According to r2SCAN+rVV10, a surface Ru atom (bonded to 9 Ru, and to Cl of the adsorbate; level with the adsorbate-free surface's top heavy atom; one of 3 alike) beside the adsorbed product of the step MoO2Cl2 → MoO2Cl* + Cl* on adsorbate-free Ru(0001) (surface coverage 0.99 nm⁻²) (remark: the product may have lower forms) has a shortest bond length Ru-Ru of 2.56 Å, a longest bond length Ru-Ru of 2.74 Å and a bond length Ru-Cl (to the adsorbate) of 2.48 Å.